Formula  Symmetry  Theory  Result
EuZnSbH  P4/nmm  r²SCAN  ΔHf -0.66 eV atom⁻¹
La2Pt2Zn  Immm  r²SCAN  ΔHf -1.01 eV atom⁻¹
MgBe5N4  P63mc  PBE  elastic shear modulus 129 GPa; Young's modulus 316 GPa
CaSnSe2  R-3m  DD-RSH-CAM with spin-orbit coupling  theoretical Eg^dir − Eg (DD-RSH-CAM) 0.00 eV